According to PET-MAD-S 1.6 (machine-learned potential), ZnPbF6(10-10) surface in R-3, No. 148 (7.6 Å thick film) has a surface energy σ of 0.72 J m-2.

According to PET-OMAD-S (machine-learned potential), the (100) surface of TaNb2C3 in P4/nmm (7.9 Å film) has a surface energy σ of 3.32 J m-2.

According to MEAM (force field), the (110) surface of Mn3Fe4Co2Ni in Pmmm (6.0 Å film) has a surface energy σ of 1.79 J m-2.

According to EAM (force field), Fe2PtPdNi2(101) surface in P4/mmm, No. 123 (10.2 Å thick film) has a surface energy σ of 2.06 J m-2.

At the r2SCAN+rVV10 level, Ba2SrSn2Sb4(010) surface in C2/m, No. 12 (10.7 Å thick film) shows a surface energy σ of 0.56 J m-2.

At the PBEsol level, the (001) surface of BiAlO3 in Pcca (19.6 Å film) shows a surface energy σ of 1.54 J m-2.

According to r²SCAN, Y4InSnC2(11-20) surface in P-6m2, No. 187 (5.4 Å thick film) has a surface energy σ of 1.24 J m-2.

At the AM05 level, Fe6PtPdNi2(110) surface in P4mm, No. 99 (3.7 Å thick film) (remark: doubtful: it includes the strain energy of another functional's geometry) shows a surface energy σ of 2.69 J m-2.

According to AM05, CaNiIn2(001) surface in Cmcm, No. 63 (15.0 Å thick film) (remark: doubtful: it includes the strain energy of another functional's geometry) has a surface energy σ of 1.25 J m-2.

According to PET-MAD-S 1.6 (machine-learned potential), Si5CGe4(010) surface in Cm, No. 8 (3.7 Å thick film) has a surface energy σ of 1.05 J m-2.

According to LDA, Mg4ZrAg5(110) surface in P4/mmm, No. 123 (4.5 Å thick film) (remark: doubtful: it includes the strain energy of another functional's geometry) has a surface energy σ of 1.16 J m-2.

At the vdW-DF level, Ca6Zn5Ga(010) surface in Cmmm, No. 65 (15.3 Å thick film) (remark: doubtful: it includes the strain energy of another functional's geometry) shows a surface energy σ of 0.87 J m-2.

According to PBEsol, ZrSnS4(100) surface in P2_1, No. 4 (6.2 Å thick film) has a surface energy σ of 0.30 J m-2.

According to PET-OMat-S (machine-learned potential), MgZrCo2(110) surface in Fm-3m, No. 225 (8.6 Å thick film) has a surface energy σ of 1.73 J m-2.

At the vdW-DF3-opt1 level, Sc3CoAl3Sn2(10-10) surface in P-62m, No. 189 (12.0 Å thick film) (remark: doubtful: it includes the strain energy of another functional's geometry) shows a surface energy σ of 1.23 J m-2.

At the r²SCAN level, VMo4(001) surface in C2/m, No. 12 (10.7 Å thick film) shows a surface energy σ of 3.35 J m-2.

According to r2SCAN+D3(BJ)-ATM, orthorhombic perovskite lanthanum yttrium oxide(001) surface (5.8 Å thick film) has a surface energy σ of 1.38 J m-2.

According to HSE06, YO2(010) surface in C2/m, No. 12 (9.3 Å thick film) has a surface energy σ of 1.40 J m-2.

At the r2SCAN+SOC level, PtBiSe(001) surface in P2_13, No. 198 (12.9 Å thick film) (remark: doubtful: it includes the strain energy of another functional's geometry) shows a surface energy σ of 0.42 J m-2.

At the PBEsol level, the (10-10) surface of CoAl6Ge2 in P-62m (17.2 Å film) shows a surface energy σ of 0.91 J m-2.

At the PBEsol level, RbMnSe2(100) surface in I-4m2, No. 119 (3.9 Å thick film) shows a surface energy σ of 0.41 J m-2.

At the PET-OMat-S (machine-learned potential) level, the (10-11) surface of Mn3Ga4 in R-3m (3.5 Å film) shows a surface energy σ of 1.26 J m-2.

At the PBEsol level, MgSc2Pd4Sn(11-20) surface in R-3m, No. 166 (11.4 Å thick film) shows a surface energy σ of 1.32 J m-2.

At the HSE06 level, Ta3W3Mo2(010) surface in Immm, No. 71 (11.3 Å thick film) (remark: doubtful: it includes the strain energy of another functional's geometry) shows a surface energy σ of 3.24 J m-2.